Calculations on (2,4-dimethylpentadienyl)(ethylcyclopentadienyl)ruthenium adsorbed on amorphous WO3, OH coverage 4.1 nm⁻² (native WOx model) (1.46 nm² cell) with r2SCAN+rVV10 (remark: one patch of a glass that a learned potential made) yield a shortest ruthenium–hydrogen distance, from the molecule to the surface of 2.22 Å and a net molecular charge in the adsorbed state (Bader partitioning) of 0.19 e.